{"compound": "gas-phase oxidative addition NbHCp2 + HCl → NbH2Cp2Cl", "method": "ωB97X-D3(BJ)", "remark": "the path may end in a higher isomer of the product", "Hirshfeld partial charge on Nb in the reaction product [e]": 0.50}